First-principles data

YAu3 (space group I4/mmm) by DFT (r2SCAN) -> V/N 20 A^3/atom
NiRh2O4 (space group Imma), (001) surface, on: cation by r²SCAN+U -> adsorption energy E<sub>ads</sub> of CO on a surface metal or metalloid cation -2.18 eV, adsorption energy E<sub>ads</sub> of H<sub>2</sub>O on a surface metal or metalloid cation -1.33 eV, ΔΔE_ads(CO − H<sub>2</sub>O) at a metal/metalloid ion site -0.85 eV
Cs2SiTe3 (space group C2/m) by DFT (r2SCAN) -> B<sub>0</sub> 10 GPa
orthorhombic Pb<sub>2</sub>HfO<sub>6</sub> (space group Pbcn, #60) by hybrid DFT (HSE06) -> calculated minimum direct band gap 2.04 eV
monoclinic Hf<sub>5</sub>NbC<sub>5</sub> (space group C2/m, #12) by DFT (r2SCAN) -> magnetic moment 0.0 Bohr magnetons per atom
AuAlTe2 (space group I-42d) by DFT (r2SCAN) -> calculated bandgap 0.7 eV
(010) triclinic ordered Ti<sub>3</sub>Sn<sub>2</sub>W<sub>1.5</sub>Mo<sub>0.5</sub>O<sub>16</sub> surface (space group P1, #1) by band alignment in G0W0 (on r²SCAN's bands) (remark: a learned potential puts a cut that couldn't be used 0.32 J/m² lower) -> ionization energy (G0W0) 8.70 eV, E<sub>vac</sub> − E<sub>CBM</sub> (G0W0, most stable face) 5.00 eV
TaPt2 (space group Cmcm), (001) surface by DFT (r2SCAN) -> work function φ 5.0 eV
ThCo2NaN2 (space group P42/nnm, #134) by DFT (r2SCAN) -> crystallographic density D<sub>x</sub> 7.44 g/cm^3, E<sub>coh</sub> 4.89 eV/atom, electronic density of states at the Fermi level N(E<sub>F</sub>) 0.341 per eV per atom
2H-VS<sub>2</sub> by DFT (r2SCAN) -> largest local moment 0.93 μB, spontaneous magnetization 0.00 T, FM stabilisation energy against the most favourable competing order -1 meV per magnetic atom
ZrOSe (space group P213) by DFT (r2SCAN) -> calculated bandgap 2.4 eV
La4Al2N3 (space group P-3m1) by DFT (PBEsol) -> B<sub>0</sub> 79 GPa
orthorhombic Tb<sub>5</sub>Ag<sub>2</sub>Sb (space group Fmmm, #69) by r²SCAN+rVV10 (remark: 4f moments left out; the magnetic order is undecided) -> largest local moment 0.18 μB, spontaneous magnetization 0.08 T, unsigned degree of spin polarisation at E<sub>F</sub> 6 %
(010) monoclinic CoSi<sub>3</sub>P<sub>3</sub> surface (space group Cm, #8), no spin by DFT (r2SCAN) -> E<sub>surf</sub> 1.7 J m-2
FeNiAl2 (space group P4/mmm), (111) surface by DFT (r2SCAN) -> work function φ 4.7 eV
triclinic Fr<sub>5</sub>SbTe<sub>4</sub> (space group P1, #1) by r²SCAN+D4 -> B<sub>0</sub> 6 GPa
trigonal Li<sub>2</sub>PbTeO<sub>6</sub> (space group P312, #149) by r²SCAN+rVV10 -> V/N 10 A^3/atom
monoclinic CuVMoO<sub>5</sub>(TeO<sub>3</sub>) (space group P2<sub>1</sub>/c, #14) by DFT (r2SCAN) -> B<sub>0</sub> 29 GPa
W<sub>8</sub>HfRhLu<sub>14</sub>O<sub>48</sub> (space group P2) by hybrid DFT (HSE06) -> calculated bandgap 3.2 eV
orthorhombic Sc<sub>3</sub>Mn<sub>4</sub>Fe<sub>14</sub>In<sub>4</sub>Sn<sub>14</sub> (space group Amm2, #38) by DFT (r2SCAN) -> formation energy per atom -0.1 eV/atom
rhombohedral Hf<sub>3</sub>Pb<sub>2</sub>CN (space group R3m, #160) by DFT (r2SCAN) -> magnetic moment 0.0 Bohr magnetons per atom
cubic Sc<sub>3</sub>AsSe<sub>3</sub> (space group Pm-3m, #221) by r²SCAN+rVV10 -> formation energy per atom -1.8 eV/atom
monoclinic NaCaHO (space group Pm, #6) by r²SCAN+rVV10 -> B<sub>0</sub> 56 GPa
Cu3ZnAlSnO6 (space group C2) by hybrid DFT (HSE06) -> calculated bandgap 2.4 eV